DFT results

1. Zn3Ti deposited on a-HfO2: DFT-r2SCAN (remark: a learned potential made the glass) vacuum work function of the electrode cleaved from the insulator 3.844 eV, W_sep (unrelaxed) 1.561 J m-2
2. NbC/SiGe(110) contact: r2SCAN with HSE06 band edges (remark: this method failed its lab check) Ec − EF at the interface 0.67 eV, EF − Ev at the interface 0.37 eV
3. a-Lu0.7Hf0.3O1.65/Si gate stack: DFT-r2SCAN (remark: a learned potential made the glass; this method failed its lab check) density of the dielectric 9.169 g/cm³, ion-clamped dielectric constant of the insulator 3.790
4. H_i at the C49-TiSi2(131)/Si(111) interface, 0.65×10¹⁴ atoms/cm²: DFT-r2SCAN (remark: an idealized interface; this method failed its lab check) energy change on moving the impurity from bulk silicon to the interface -1.56 eV, ΔE_seg from C49-TiSi2 -1.16 eV, ΔφBn, doped minus clean interface -0.01 eV
5. rhombohedral InGaZnO4(11-20)/monoclinic MgGeO3(110) heterojunction: r2SCAN+rVV10 with HSE06 band edges valence-band offset (film minus the substrate) 0.81 eV, conduction-band offset (film minus the substrate) -0.79 eV
6. Cu(111) on TiO2-ended SrTiO3(001) (cubic perovskite structure): r2SCAN+rVV10 with HSE06 band edges Ec − EF at the interface 0.33 eV
7. orthorhombic V2MoO8(010)/hexagonal WS2(0001): r2SCAN+rVV10 work of separation 0.31 J m-2, d_min (film–substrate) 2.92 Å, interfacial dipole 1.72 eV
8. a-Ga0.6Ge0.4O1.7/4H-SiC gate stack: r2SCAN with hybrid band edges (remark: a learned potential made the glass; this method failed a lab check: barrier for electrons) conduction-edge offset (insulator relative to the semiconductor) -0.692 eV
9. Al0.1875In0.8125P/InP0.5625As0.4375 heterojunction, strained to InP (110): HSE06+SOC conduction-band offset (second layer minus the first layer) -0.332 eV, valence-band offset (first layer minus the second layer) -0.363 eV, calculated bandgap of the first layer 1.614 eV, calculated bandgap of the second layer 0.919 eV
10. triclinic Te3SeO8(001)/rhombohedral YOF(0001): r2SCAN+rVV10 work of separation 0.31 J m-2, d_min (film–substrate) 2.73 Å, interfacial dipole -0.24 eV
11. Ga0.875In0.125Sb/In0.125Al0.1875Ga0.6875Sb heterojunction, strained to GaSb (001): HSE06+SOC conduction-band offset (second layer minus the first layer) 0.183 eV, valence-band offset (first layer minus the second layer) 0.082 eV, calculated bandgap of the first layer 0.453 eV, calculated bandgap of the second layer 0.717 eV
12. Au5Sn on SiGe(110): r2SCAN with HSE06 band edges (remark: this method failed its lab check) Ec − EF at the interface 0.86 eV, EF − Ev at the interface 0.18 eV
13. cubic Fe3O4(100)/orthorhombic ZrSi2(010): r2SCAN+rVV10 work of separation 2.06 J m-2, d_min (film–substrate) 2.05 Å, ΔΦ (film relative to the substrate) -0.13 eV
14. LaB6/β-Ga2O3(001) contact: DFT-r2SCAN specific interface energy γi -1.33 J m-2
15. InSb0.3125P0.6875/InSb0.1875P0.8125 heterojunction, strained to In0.75Al0.25As (110): HSE06+SOC conduction-band offset (second layer minus the first layer) -0.078 eV, valence-band offset (first layer minus the second layer) 0.240 eV, calculated bandgap of the first layer 0.654 eV, calculated bandgap of the second layer 0.816 eV
16. largely disordered NbSc deposited on a-HfSiO4, with 4.5 interfacial O atoms per nm²: r2SCAN with HSE06 band edges (remark: a learned potential made the glass; doubtful) EF − Ev at the interface 4.976 eV
17. tetragonal CuGaTe2(110) contacted by hexagonal C(0001): r2SCAN+rVV10 with HSE06 band edges (remark: this method failed a lab check: a barrier's change between two metals on one substrate) Ec − EF at the interface 0.59 eV, EF − Ev at the interface 0.60 eV
18. KNbO3/PbTiO3 on KTaO3(001): a dielectric-dependent hybrid+SOC valence-band offset (first layer minus the second layer) -1.018 eV, calculated bandgap of the first layer 2.902 eV, calculated bandgap of the second layer 2.368 eV
19. β-Al1.25In0.5Ga0.25O3/β-Ga1.75In0.25O3 heterojunction, strained to β-Ga1.75In0.25O3 (−201): a dielectric-dependent hybrid+SOC (remark: this method failed a lab check: barrier for holes) valence-band offset (first layer minus the second layer) -0.115 eV
20. crystalline MoPd on amorphous HfO2 with 7 O/nm² between them: r2SCAN with HSE06 band edges (remark: a learned potential made the glass; doubtful) EF − Ev at the interface 2.553 eV
21. ErAu2 on 4H-SiC(0001): DFT-r2SCAN specific interface energy γi 1.87 J m-2
22. CoAl/diamond(110) contact: r2SCAN with HSE06 band edges (remark: this method failed its lab check) Ec − EF at the interface 3.94 eV, EF − Ev at the interface 1.36 eV
23. Ta(110)/LaAlO3(10−10): r2SCAN+rVV10 with HSE06 band edges (remark: the interface didn't stay intact) Ec − EF at the interface 1.36 eV
24. cubic BaMoO3(111)/trigonal GeO2(10-10): r2SCAN+rVV10 (remark: this method failed a lab check: work of separation) work of separation 3.08 J m-2
25. PdH on β-Ga2O3(010): DFT-r2SCAN specific interface energy γi 1.52 J m-2
26. BaSi6/ZnO(10-10) contact: DFT-r2SCAN specific interface energy γi -0.74 J m-2
27. tetragonal HgCdTe2(100) [zincblende (110)]/trigonal Si3N4(10-10): r2SCAN+rVV10 work of separation 0.97 J m-2, d_min (film–substrate) 2.12 Å, interfacial dipole -0.56 eV
28. WSSe on PtSTe: r2SCAN+rVV10 interfacial binding energy (Eb) 15.99 meV Å⁻², interlayer separation 3.742 Å, interfacial dipole -0.003 eV
29. TiCu/β-Ga2O3(001) contact: r2SCAN with HSE06 band edges (remark: this method failed its lab check) Ec − EF at the interface -0.19 eV, EF − Ev at the interface 4.38 eV
30. cubic LuS(100)/cubic ZrB12(100): r2SCAN+rVV10 work of separation 2.84 J m-2, d_min (film–substrate) 2.50 Å, ΔΦ (film relative to the substrate) -2.39 eV
31. a-SiO2/largely crystalline HfO2 stack with a dipole layer of GeO_x, 10.9×10¹⁴ cations cm⁻²: r2SCAN with HSE06's opening (remark: a learned potential made the glass; this method failed its lab check) calculated slab Eg 4.519 eV
32. monoclinic ZrTe3(001)/cubic NdCd(100): r2SCAN+rVV10 work of separation 2.09 J m-2, d_min (film–substrate) 3.16 Å, ΔΦ (film relative to the substrate) 1.99 eV